crystal; system; functional; remark; ¹⁷O QCC (C_Q) [MHz]
a-In–Ga–Zn–O with cation ratio In:Ga:Zn = 5:1:6; "O atom (bonded to 2 In and 1 Zn; to 2 In and 2 Zn without the defect; 1.87 Å from the defect) at interstitial H (charge -1; as a hydroxyl; nearest metals Zn at 2.3 Å, Zn at 2.4 Å, Zn at 2.8 Å, Zn at 2.8 Å and In at 2.8 Å)"; LAK on r2SCAN geometries; "such values missed their lab check; a learned potential made the glass; it may ionize in a larger cell; metals trap two of the electrons, and in HSE06 such forms are almost never as stable as charge +1; includes a lasting rearrangement of the glass; the sign means little, as η is near 1"; -3.73